Simulation summary

cubic GaP, rhenium-for-gallium substitution (ReGa), charge 0, atom: Ga with 4 P at 2.36 to 2.38 Å, 3.9 Å from the defect by r2SCAN ΔSCF (remark: such values missed their lab check, which had only other elements; one k-point can split like atoms by about 0.3 eV) → core-level Ga 2p binding-energy shift (relative to the perfect crystal) -0.12 eV, initial-state part of the Ga 2p shift (relative to the perfect crystal) -0.04 eV, final-state (screening) part of the Ga 2p shift (relative to the perfect crystal) -0.08 eV
Si_S point defect in suspended monolayer 1T-PtS2 by HSE06 (remark: the same atoms are lower as another defect; such values missed their lab check) → transition level above valence band (0/-1) 1.98 eV, transition level below conduction band (0/-1) 0.71 eV, transition level relative to the vacuum level (0/-1) -5.04 eV